Formula & Symmetry & System & Theory & Result & measured \\
\hline
RhZn$_5$ & Immm, #71 & - & r2SCAN & calculated density 8.77 g/cc; formation energy ΔE$_{cp}$ relative to the most competing phases 30 meV/atom; atomisation energy per atom 2.39 eV per atom; density of states at the Fermi level 0.20 per eV per atom & - \\
defect chalcopyrite HgGa$_2$Te$_4$ & - & - & HSE06 & calculated E$_g$ 1.53 eV & - \\
Li$_3$NiO$_3$ & Pnnm, #58 & - & r²SCAN+U & calculated density 3.16 g/cc; formation energy ΔE$_{cp}$ relative to the most competing phases 49 meV/atom & - \\
tetragonal SrMoO$_4$ & - & - & G₀W₀@r²SCAN & calculated E$_g$,dir − E$_g$ (G0W0, no excitonic effects) 0.00 eV & - \\
Th$_2$S$_3$ & Pnma, #62 & - & r2SCAN & E$_f$ -2.23 eV per atom & formation enthalpy -258.6 kcal/mol (298 K, solution calorimetry) \\
Zn$_2$SnGeP$_4$ & I$\bar{4}$, #82 & - & r2SCAN & E$_f$ -0.28 eV per atom & - \\
Al$_2$TeS$_2$ & Cc, #9 & - & HSE06 & calculated E$_g$ 2.25 eV & - \\
OsSbTe & P2$_1$/c, #14 & - & r2SCAN & E$_f$ -0.13 eV per atom & - \\
SbSiTe3 & R-3 & - & the RPA on formation and cohesion (on r²SCAN's orbitals) & RPA cohesive energy 2.90 eV per atom; ACFDT-RPA formation energy -0.13 eV per atom & - \\
NaFeAlH$_6$ & P312, #149 & - & r2SCAN & magnetic moment 0.00 μB per atom & - \\
chalcopyrite AgAlTe$_2$ & - & - & r²SCAN+rVV10 & magnetic moment 0.00 μB per atom & - \\
CuInTeS & Cc, #9 & - & HSE06 & magnetic moment 0.00 μB per atom & - \\
colquiriite-type LiCaFeF$_6$ & - & - & r²SCANh & average volume per atom 12.2 Å³/atom & - \\
Cs$_2$SiP$_2$ & Ibam, #72 & - & HSE06 & calculated E$_g$ 2.01 eV & - \\
K$_2$Cu(SO$_4$)$_2$·6H$_2$O & P2$_1$/c, #14 & - & HSE06 & K$_{HSE06}$ 22 GPa; HSE06 shear modulus G 11 GPa; E (HSE06) 29 GPa & - \\
NaDyTi$_2$O$_6$ & Imm2, #44 & - & r²SCAN+U & calculated density 5.67 g/cc; formation energy ΔE$_{cp}$ relative to the most competing phases 53 meV/atom & - \\
Lu$_3$Ru & Pnma, #62 & - & r2SCAN & E$_f$ -0.36 eV per atom & - \\
Y$_3$ScO$_6$ & Ia$\bar{3}$, #206 & - & r2SCAN & calculated density 4.79 g/cc; formation energy ΔE$_{cp}$ relative to the most competing phases 29 meV/atom; atomisation energy per atom 7.19 eV per atom & - \\
Tc2Ge & I4/mmm & - & r2SCAN & magnetic moment 0.00 μB per atom & - \\
MgBeSi$_2$P$_4$ & I$\bar{4}$, #82 & - & DD-RSH-CAM & calculated E$_g$ 2.09 eV & - \\
BaIn$_4$ & I4/mmm, #139 & - & r2SCAN & average volume per atom 30.3 Å³/atom & - \\
WO3 & P4/nmm & - & HSE06 & magnetic moment 0.00 μB per atom & - \\
L12-ordered CoPt$_3$(221) surface & - & - & r2SCAN & work function Φ 5.08 eV & - \\
Ti2Co3Sn2 & R3m & - & r2SCAN & shear modulus of elasticity 73 GPa; Young's modulus E 188 GPa & - \\
LaHfRh & P4/nmm, #129 & - & r2SCAN & bulk modulus K 91 GPa & - \\
FeAlSi$_2$ & Cmce, #64 & - & r2SCAN & E$_f$ -0.10 eV per atom & - \\
MnFe$_7$(101) surface & I4/mmm, #139 & - & r2SCAN & work function Φ 3.94 eV & - \\
ZrCoSi & Pnma & double counting: fixed, kelvin: 600 & r²SCAN+DMFT at 600 K with a fixed double counting & relative DMFT spectral weight of the magnetic ions at the poorer gap edge (taken as 0 for no gap or a gap set by a wide band) 0.00 % & - \\
InAl3N4 & Cm & - & r2SCAN & magnetic moment 0.00 μB per atom & - \\
Rb$_2$TeSe$_4$ & C2/m, #12 & - & r²SCAN+rVV10 & average volume per atom 31.9 Å³/atom & - \\
Ag3AsS4 & I-42m & - & HSE06 & E$_f$ -0.16 eV per atom & - \\
Cs$_2$K(CO$_3$)F & C2, #5 & - & r2SCAN & average volume per atom 20.4 Å³/atom & - \\